Calculated properties

* Na18LiMg17RhBi17 in Pm, (001) surface: r²SCAN (remark: on the second side of (001), next to Rh) energy barrier for dissociating gaseous CH$_{4}$ on the surface (r²SCAN) 0.51 eV, r2SCAN E$_{act}$ for CH$_{4}$_ads dissociation 0.63 eV, TS energy for CH$_{4}$ bond scission calculated with the r2SCAN meta-GGA 0.51 eV, final-state energy for CH$_{4}$ dissociation onto adjacent sites (r2SCAN) -1.01 eV
* Ac$_{2}$FeAlO$_{6}$ in No. 225: HSE06 V/N 11.9 Å³/atom
* Th$_{4}$Al$_{3}$ in No. 220: r²SCAN+rVV10 V/N 28.0 Å³/atom
* TlIn$_{5}$GaO$_{9}$F$_{3}$ in No. 1: r²SCAN+rVV10 shear elastic modulus 55 GPa, Young's modulus E 148 GPa